LDA predicts that AgGeSb (P6<sub>3</sub>mc) (remark: doubtful) has a DOS within ~0.2 eV of E<sub>F</sub> of 0.459 states/eV per atom.
r2SCAN+SOC gives Ir<sub>2</sub>Mg<sub>2</sub>Y (I4/mmm) (with the lattice vectors of Mg<sub>2</sub>YFe<sub>2</sub>) a DOS within ~0.2 eV of E<sub>F</sub> of 0.481 states/eV per atom.
AM05 predicts that GaInPt<sub>5</sub> (P4/mmm) has a DOS within ~0.2 eV of E<sub>F</sub> of 0.709 states/eV per atom.
LDA (VWN) gives Ti5Mo4Al (P4/mmm) a DOS within ~0.2 eV of E<sub>F</sub> of 1.336 states/eV per atom.
WC predicts that FePt2Ni (P4/mmm) has a DOS within ~0.2 eV of E<sub>F</sub> of 0.884 states/eV per atom, a Fermi-surface average of v<sub>F</sub> of 3.119 10⁵ m/s, a spin polarization around the Fermi energy of -56.32 % and a largest local magnetic moment (spin contribution) of 3.156 μ_B.
SG4 predicts that L12 HfPt<sub>3</sub> (Pm-3m) ((001) plane strained biaxially by -1.5%) has a DOS within ~0.2 eV of E<sub>F</sub> of 0.061 states/eV per atom, an energy relative to the unstrained structure of 9.632 meV atom⁻¹ and a ⟨σ<sub>∥</sub>⟩ (tension positive) of -6.655 GPa.
r2SCAN+SOC predicts that Ta<sub>3</sub>W<sub>5</sub> (Pmm2) has a DOS within ~0.2 eV of E<sub>F</sub> of 0.778 states/eV per atom.
HSE06 gives CNRuW (Pmn2<sub>1</sub>) a DOS within ~0.2 eV of E<sub>F</sub> of 0.315 states/eV per atom.
SCAN predicts that CuRuTi<sub>2</sub> (Fm-3m) has a DOS within ~0.2 eV of E<sub>F</sub> of 0.703 states/eV per atom and a Fermi-surface average of v<sub>F</sub> of 3.245 10⁵ m/s.
r2SCAN predicts that TiNb2 (Fd-3m) has a DOS within ~0.2 eV of E<sub>F</sub> of 2.003 states/eV per atom, a direction-averaged ω<sub>p</sub> of 4.339 eV and a (ρλ)_avg over directions of 6.834 10⁻¹⁶ Ω m².
r2SCAN gives Zn4Si (Cmmm) a DOS within ~0.2 eV of E<sub>F</sub> of 0.277 states/eV per atom, a direction-averaged ω<sub>p</sub> of 8.044 eV and a (ρλ)_avg over directions of 9.461 10⁻¹⁶ Ω m².
LDA predicts that Ba<sub>2</sub>O<sub>4</sub>Ta (I4/mmm) (at a pressure of 2 GPa) has a DOS within ~0.2 eV of E<sub>F</sub> of 0.283 states/eV per atom.
HSE06 predicts that La<sub>4</sub>Sc (R-3m) (at a pressure of 0.5 GPa) has a DOS within ~0.2 eV of E<sub>F</sub> of 1.118 states/eV per atom.
PBEsol gives Mg<sub>2</sub>TaTi (P4/mmm) a DOS within ~0.2 eV of E<sub>F</sub> of 1.089 states/eV per atom, a Fermi-surface average of v<sub>F</sub> of 2.856 10⁵ m/s, a spin polarization around the Fermi energy of 1.03 %, an elastic tensor component C<sub>11</sub> of 135.7 GPa, an elastic tensor component C<sub>12</sub> of 72.99 GPa and an elastic tensor component C<sub>13</sub> of 58.22 GPa.
vdW-DF3-opt2 gives CGe<sub>3</sub>Si<sub>2</sub>Sn<sub>2</sub> (Pmm2) a DOS within ~0.2 eV of E<sub>F</sub> of 0.148 states/eV per atom.
optB88-vdW predicts that Al3Ni2 (Immm) (-1% biaxial strain in the (100) plane) has a DOS within ~0.2 eV of E<sub>F</sub> of 0.417 states/eV per atom.